Calculated properties

three-step thermal ALD of Ru on Ru(10-11) using (ethylbenzene)(1,3-cyclohexadiene)Ru, then O3, then H2 (doses: 10 Pa for 2 s then 100 Pa for 10 s then 100 Pa for 10 s, with 5 s purges, PhEt: ethylbenzene, chd: 1,3-cyclohexadiene) was studied in a mean-field microkinetic model on optB88-vdW//rev-vdW-DF2 (worse than guessing on published processes) (remark: this model missed its lab check; the model has no sink for the precursor's carbon, so any that stays limits growth; saturation is unsure, as dense layers rebuild the surface; self-limited growth), where its net per-cycle Ru growth at 100 °C equals 1.5 atoms/nm², its net per-cycle Ru growth at 200 °C equals 2.9 atoms/nm², its net per-cycle Ru growth at 300 °C equals 2.5 atoms/nm² and its net per-cycle Ru growth at 400 °C equals 2.8 atoms/nm².